First-principles data

| formula | symmetry | method | free-carrier plasma energy without interband screening [eV] | lowest unscreened intraband plasma energy over electric-field directions [eV] | energy of the lowest-lying plasmon [eV] | absorptance averaged over the solar spectrum in the opaque limit [%] | luminous transmittance T_lum for a 10 nm thin film [%] | hyperbolic spectral bandwidth Δ(ħω) [eV] |
|---|---|---|---|---|---|---|---|---|
| Bi2Hf3Te2 | C2/m | r2SCAN+rVV10 | 3.45 | 1.24 | 17.32 | 54 | 34 | 0.33 |